monoclinic HfO2 (space group P21/c), Nb on Hf's site next to Y on Hf's site, charge +1, spin 1/2, about C1 symmetry, nucleus: Nb with 7 O at 1.88 to 2.24 Å, part of the defect, 3.71 Å from the atom with the most spin; r2SCAN on HSE06 geometries (remark: not checked against measurements; the sign means little, as η is near 1); ⁹³Nb NQCC: -66.1 MHz
diamond (C), substitutional Nb, charge -1, spin 1, about Td symmetry, nucleus: Nb with 12 C at 1.90 to 2.59 Å, part of the defect and with the most spin; DD-PBE0 on HSE06 geometries (remark: not checked against measurements); ⁹³Nb NQCC: 0.00 MHz